Simulation summary

We ran HSE on a Lu-for-Hf substitution complexed with a Sc-for-Hf substitution in monoclinic HfO2 (remark: shallow levels aren't counted) and found that its lowest stable charge is -2 e.